Relaxed structures from a DFT study of these cases:
- Nb in place of one Ti atom 0.2 Å below the TiN(100) surface
- Nb in place of one Ti atom 2.2 Å below the TiN(100) surface
- Nb in place of one Ti atom 4.2 Å below the TiN(100) surface

They can include metastable forms, forms that only their symmetry keeps from distorting, and reference structures, such as a clean host or a free molecule. Many lattices were held, and may come from another functional. Learned potentials proposed many of the starting structures, and made any amorphous part.

A slab (48 N, 1 Nb and 47 Ti atoms), relaxed in rev-vdW-DF2 with the first 32 atoms held:
96
Lattice="8.4645 0 0 0 8.4645 0 0 0 24.1" pbc="T T F"
N 0 0 5.5
Ti 2.116 0 5.5
N 4.232 0 5.5
Ti 6.348 0 5.5
Ti 0 2.116 5.5
N 2.116 2.116 5.5
Ti 4.232 2.116 5.5
N 6.348 2.116 5.5
N 0 4.232 5.5
Ti 2.116 4.232 5.5
N 4.232 4.232 5.5
Ti 6.348 4.232 5.5
Ti 0 6.348 5.5
N 2.116 6.348 5.5
Ti 4.232 6.348 5.5
N 6.348 6.348 5.5
Ti 0 0 7.616
N 2.116 0 7.616
Ti 4.232 0 7.616
N 6.348 0 7.616
N 0 2.116 7.616
Ti 2.116 2.116 7.616
N 4.232 2.116 7.616
Ti 6.348 2.116 7.616
Ti 0 4.232 7.616
N 2.116 4.232 7.616
Ti 4.232 4.232 7.616
N 6.348 4.232 7.616
N 0 6.348 7.616
Ti 2.116 6.348 7.616
N 4.232 6.348 7.616
Ti 6.348 6.348 7.616
N 0 0 9.735
Ti 2.116 0.001 9.723
N 4.232 0 9.735
Ti 6.348 0.003 9.715
Ti 0 2.116 9.723
N 2.116 2.116 9.734
Ti 4.232 2.116 9.723
N 6.348 2.116 9.736
N 0 4.232 9.735
Ti 2.116 4.232 9.723
N 4.232 4.232 9.735
Ti 6.348 4.229 9.715
Ti 0.003 6.348 9.715
N 2.116 6.348 9.736
Ti 4.229 6.348 9.715
N 6.348 6.348 9.743
N 2.116 0.001 11.81
N 6.348 0.002 11.813
N 0.001 2.116 11.81
N 4.232 2.116 11.81
N 2.116 4.232 11.81
N 6.348 4.23 11.812
N 0.002 6.349 11.813
N 4.23 6.349 11.812
Ti -0.001 -0.001 11.863
Ti 4.233 -0.001 11.863
Ti 2.116 2.116 11.856
Ti 6.348 2.116 11.86
Ti -0.001 4.233 11.863
Ti 4.233 4.233 11.863
Ti 2.116 6.349 11.86
Ti 6.348 6.349 11.871
Ti 2.116 0 13.903
Ti 6.348 0.007 13.916
Ti 0 2.116 13.903
Ti 4.232 2.116 13.903
Ti 2.116 4.232 13.903
Ti 6.349 4.226 13.916
Ti 0.006 6.348 13.916
Ti 4.226 6.349 13.916
N 6.348 6.349 13.928
N 0 0 13.964
N 4.232 0 13.964
N 2.116 2.116 13.959
N 6.348 2.116 13.963
N 0 4.232 13.964
N 4.232 4.232 13.964
N 2.116 6.349 13.963
Ti 0.016 0.017 15.939
Ti 4.216 0.016 15.939
Ti 2.116 2.116 15.93
Ti 6.348 2.116 15.942
Ti 0.016 4.216 15.939
Ti 4.216 4.216 15.938
Ti 2.116 6.349 15.942
Nb 6.349 6.349 15.947
N 2.116 0.01 16.106
N 6.348 0.032 16.146
N 0.01 2.116 16.106
N 4.223 2.116 16.106
N 2.116 4.223 16.106
N 6.349 4.201 16.146
N 0.032 6.349 16.146
N 4.201 6.349 16.146

A slab (48 N, 1 Nb and 47 Ti atoms), relaxed in rev-vdW-DF2 with the first 32 atoms held:
96
Lattice="8.4645 0 0 0 8.4645 0 0 0 24.1" pbc="T T F"
N 0 0 5.5
Ti 2.116 0 5.5
N 4.232 0 5.5
Ti 6.348 0 5.5
Ti 0 2.116 5.5
N 2.116 2.116 5.5
Ti 4.232 2.116 5.5
N 6.348 2.116 5.5
N 0 4.232 5.5
Ti 2.116 4.232 5.5
N 4.232 4.232 5.5
Ti 6.348 4.232 5.5
Ti 0 6.348 5.5
N 2.116 6.348 5.5
Ti 4.232 6.348 5.5
N 6.348 6.348 5.5
Ti 0 0 7.616
N 2.116 0 7.616
Ti 4.232 0 7.616
N 6.348 0 7.616
N 0 2.116 7.616
Ti 2.116 2.116 7.616
N 4.232 2.116 7.616
Ti 6.348 2.116 7.616
Ti 0 4.232 7.616
N 2.116 4.232 7.616
Ti 4.232 4.232 7.616
N 6.348 4.232 7.616
N 0 6.348 7.616
Ti 2.116 6.348 7.616
N 4.232 6.348 7.616
Ti 6.348 6.348 7.616
N 0 0 9.736
Ti 2.116 0 9.724
Ti 6.349 0 9.724
Ti 0 2.116 9.717
N 2.115 2.116 9.736
Ti 4.232 2.116 9.708
N 6.349 2.116 9.736
N 0 4.232 9.736
Ti 2.116 4.233 9.724
N 4.232 4.233 9.736
Ti 6.348 4.233 9.724
Ti 0 6.348 9.72
N 2.116 6.348 9.736
Ti 4.232 6.348 9.717
N 6.348 6.348 9.736
N 4.232 8.464 9.736
N 2.117 0.001 11.816
N 6.347 0.001 11.816
N 0 2.116 11.813
N 4.232 2.116 11.773
N 2.117 4.231 11.816
N 6.347 4.231 11.816
N 0 6.348 11.815
N 4.232 6.348 11.813
Ti 0 0 11.866
Ti 2.107 2.116 11.861
Ti 6.358 2.116 11.861
Ti 0 4.232 11.866
Ti 4.232 4.242 11.861
Ti 2.116 6.348 11.866
Ti 6.348 6.348 11.866
Ti 4.232 8.455 11.861
Ti 2.117 0.001 13.914
Ti 6.348 0.001 13.914
Ti 0 2.116 13.915
Nb 4.232 2.116 13.94
Ti 2.116 4.232 13.914
Ti 6.348 4.232 13.914
Ti 0 6.348 13.911
Ti 4.232 6.348 13.915
N 2.072 2.116 13.975
N 6.393 2.116 13.975
N 0 4.236 13.97
N 4.232 4.277 13.975
N 2.112 6.348 13.97
N 6.352 6.348 13.97
N 4.232 8.42 13.975
N 0 8.461 13.97
Ti 0 4.238 15.944
Ti 2.11 6.349 15.944
Ti 6.354 6.348 15.944
Ti 0 8.459 15.944
Ti 2.11 2.116 15.958
Ti 6.355 2.116 15.958
Ti 4.232 4.239 15.958
Ti 4.232 8.458 15.958
N 0 2.116 16.124
N 2.115 4.233 16.114
N 6.349 4.233 16.114
N 0 6.348 16.113
N 4.232 6.348 16.125
N 2.115 8.463 16.114
N 6.349 8.463 16.114
N 4.232 2.116 16.197

A slab (48 N, 1 Nb and 47 Ti atoms), relaxed in rev-vdW-DF2 with the first 32 atoms held:
96
Lattice="8.4645 0 0 0 8.4645 0 0 0 24.1" pbc="T T F"
N 0 0 5.5
Ti 2.116 0 5.5
N 4.232 0 5.5
Ti 6.348 0 5.5
Ti 0 2.116 5.5
N 2.116 2.116 5.5
Ti 4.232 2.116 5.5
N 6.348 2.116 5.5
N 0 4.232 5.5
Ti 2.116 4.232 5.5
N 4.232 4.232 5.5
Ti 6.348 4.232 5.5
Ti 0 6.348 5.5
N 2.116 6.348 5.5
Ti 4.232 6.348 5.5
N 6.348 6.348 5.5
Ti 0 0 7.616
N 2.116 0 7.616
Ti 4.232 0 7.616
N 6.348 0 7.616
N 0 2.116 7.616
Ti 2.116 2.116 7.616
N 4.232 2.116 7.616
Ti 6.348 2.116 7.616
Ti 0 4.232 7.616
N 2.116 4.232 7.616
Ti 4.232 4.232 7.616
N 6.348 4.232 7.616
N 0 6.348 7.616
Ti 2.116 6.348 7.616
N 4.232 6.348 7.616
Ti 6.348 6.348 7.616
N 0 0 9.74
Ti 2.116 0.014 9.713
N 4.232 0 9.74
Ti 6.348 0.002 9.724
N 2.116 2.116 9.736
Ti 4.234 2.116 9.724
N 6.348 2.116 9.739
Ti 8.463 2.116 9.724
N 0 4.232 9.74
Ti 2.116 4.218 9.713
N 4.232 4.232 9.74
Ti 6.348 4.231 9.724
N 2.116 6.348 9.714
Ti 4.246 6.348 9.713
N 6.348 6.348 9.736
Ti 8.45 6.348 9.713
N 2.116 0.041 11.816
N 6.348 0.003 11.818
N 4.235 2.116 11.818
N 8.461 2.116 11.818
N 2.116 4.191 11.816
N 6.348 4.229 11.818
N 4.273 6.348 11.816
N 8.423 6.348 11.816
Ti 4.238 0.006 11.872
Ti 8.459 0.006 11.872
Ti 2.116 2.116 11.867
Ti 6.348 2.116 11.868
Ti 4.238 4.227 11.872
Ti 8.459 4.227 11.872
Nb 2.116 6.348 11.883
Ti 6.348 6.348 11.867
Ti 2.116 0.003 13.922
Ti 0.001 2.116 13.918
Ti 4.231 2.116 13.918
Ti 2.116 4.229 13.922
Ti 6.348 4.233 13.918
Ti 4.236 6.348 13.922
Ti 8.461 6.348 13.922
Ti 6.348 8.464 13.918
N 0 0 13.976
N 4.232 0 13.976
N 2.116 2.116 13.981
N 6.348 2.116 13.974
N 0 4.232 13.976
N 4.232 4.232 13.976
N 2.116 6.348 14.039
N 6.348 6.348 13.98
Ti 6.348 2.116 15.947
Ti 4.235 0.003 15.951
Ti 8.462 0.003 15.951
Ti 2.116 2.116 15.953
Ti 4.235 4.229 15.951
Ti 8.462 4.229 15.951
Ti 2.116 6.348 15.971
Ti 6.348 6.348 15.953
N 2.116 0.006 16.128
N 6.348 0.002 16.12
N 4.234 2.116 16.12
N 8.462 2.116 16.12
N 2.116 4.226 16.128
N 6.348 4.23 16.12
N 4.238 6.348 16.128
N 8.459 6.348 16.128
